Simulation summary

amorphous gallium zinc oxide with an atomic Ga:Zn ratio of 5:1, H atom (neighbours Ga at 1.74 Å (which has 4 O), Ga at 1.78 Å (4 O); nearest O at 2.43 and 2.44 Å) at an O vacancy holding one H (charge +1; as H on metal; the missing O was bonded to 3 Ga; nearest metals Ga at 1.8 Å, Ga at 1.8 Å, Ga at 2.0 Å, Zn at 2.9 Å and Ga at 3.0 Å)
functional: r²SCAN
remark: such values missed their lab check, which had only other elements; a learned potential made the glass
C_Q(²H): 0.068 MHz
EFG asymmetry parameter η: 0.04

single In atom adsorbed on monolayer 1T-PtSe$_{2}$
functional: transition-state theory on HSE06//r2SCAN+rVV10 with r2SCAN+rVV10's prefactor
remark: the same calculation in r2SCAN+rVV10 missed its lab check on barriers; may depend on the cell and k-mesh
site-to-site jump frequency per path along the easiest direction at 25 °C: 1.6e+10 s⁻¹
site-to-site jump frequency per path along the easiest direction at 100 °C: 4e+10 s⁻¹

(101)-oriented α-cristobalite SiO$_{2}$ with a single-silanol surface concentration of 4.9 × 10¹⁴ cm⁻², adsorbed product of the step O-H* + Ir(MeCp)(chd) → O-Ir(chd)* + MeCpH (chd = 1,3-cyclohexadiene), at a coverage of 0.61/nm²
functional: r2SCAN on r2SCAN+rVV10 geometries
remark: the product may have lower forms
adsorption-induced vacuum level shift ΔE$_{vac}$ (relative to the surface without adsorbate): -0.52 eV

RuAl (CsCl prototype) with Al replaced by Mn at the Σ5 [001](210) STGB, areal solute density 2.51 atoms/nm²
functional: LDA + Landauer transport
remark: the same calculation in r2SCAN missed its lab check on pure metals' clean boundaries; what a magnetic solute adds depends strongly on the functional; may not be converged
additional specific resistance due to the solute: 0.21 fΩ m²
RA: 1.89 fΩ m²
mean electron reflection probability: 71.7 %
conductance per area from the Landauer formula: 0.3792 ×10¹⁵ S/m²

β-Ga2O3 (space group C2/m), Be on Ga's site next to a vacancy of O, charge +1, on the O site with 3 Ga at 1.84 to 1.94 Å and the Ga site with 4 O at 1.84 to 1.87 Å, atom: O with 1 Be at 1.58 Å and 3 Ga at 2.05 to 2.06 Å, 1.6 Å from the defect
functional: PBEsol ΔSCF on r2SCAN geometries
remark: such values missed their lab check
O 1s core-level shift relative to the same site in the perfect crystal: 0.00 eV
O 1s binding energy minus its site-averaged value in the defect-free lattice: 0.11 eV

SiH$_{3}$Cl on the Si-terminated (112) surface of tetragonal MoSi$_{2}$ bearing 1.8 C$_{6}$H$_{6}$ species per nm², slab cell with a surface area of 1.65 nm²
functional: optB88-vdW//rev-vdW-DF2
remark: the same calculation in rev-vdW-DF2 missed its lab check on clean surfaces; the clean surface's cell may differ in width
shift in adsorption energy vs. the clean surface (positive if weaker): -0.14 eV

B3 aluminum antimonide, Rh-for-Al substitution (Rh$_\text{Al}$)
functional: HSE06
remark: unreliable, as a larger cell changes the relaxation energy greatly
relaxation energy for electron capture in charge state 0: 0.17 eV
avg. phonon energy (e⁻ capture at q = 0): 24 meV

gaseous ZrCpCl2, name: dichloro(cyclopentadienyl)zirconium
functional: G0W0@ωB97X-D3(BJ)//ωB97X-D3(BJ)
remark: not checked against measurements
ionization energy of occupied level 13, counted from the highest, degenerate levels grouped: 23.8 eV
ionization energy of occupied level 14, counted from the highest, degenerate levels grouped: 27.7 eV
ionization energy of occupied level 15, counted from the highest, degenerate levels grouped: 36.7 eV
ionization energy of occupied level 16, counted from the highest, degenerate levels grouped: 37.3 eV

cubic tantalum nitride (TaN) (space group Fm$\bar{3}$m), isolated [111] nanowire with a diameter of 0.42 nm, made, wire stoichiometry Ta$_{5}$N$_{5}$, 10 atoms in the 1D unit cell, temperature 300 K, axial current flow
functional: RPBE on rescaled r2SCAN geometries
remark: not checked against measurements
ballistic Landauer conductance at μ − E$_{F}$ = -0.2 eV: 0.189 G₀
ballistic Landauer conductance at μ − E$_{F}$ = -0.1 eV: 0.0044 G₀
ballistic Landauer conductance at μ − E$_{F}$ = +0.1 eV: 0.0029 G₀
ballistic Landauer conductance at μ − E$_{F}$ = +0.2 eV: 0.122 G₀

amorphous indium gallium oxide with an atomic In:Ga ratio of 1:5, O atom (bonded to 3 Ga; 3.21 Å from the defect) at an O vacancy (charge 0; the missing O was bonded to 3 Ga; nearest metals Ga at 1.4 Å, Ga at 1.8 Å, Ga at 2.2 Å, Ga at 3.4 Å and Ga at 3.4 Å)
functional: r²SCAN
remark: such values missed their lab check; a learned potential made the glass
¹⁷O quadrupolar coupling constant C_Q: 5.28 MHz
EFG asymmetry parameter η: 0.27

wurtzite aluminum nitride, Tc-for-Al substitution (Tc$_\text{Al}$), -1 charge state, S = 5/2, near-C3v symmetry
functional: r2SCAN on HSE06 geometries
N↑ − N↓ summed over all Al atoms: 0.34 electrons
N↑ − N↓ summed over all N atoms: 0.97 electrons
N↑ − N↓ summed over all Tc atoms: 3.69 electrons

otherwise H-terminated Ge(001)-(2×1), reaction I* + H* → HI(g) (recombinative desorption) at neighbouring atoms of two dimers in one row (Ge-I and Ge-H), in-plane supercell area 2.56 nm²
functional: r2SCAN+rVV10
remark: not checked against measurements
reaction energy with products at infinite separation: 2.68 eV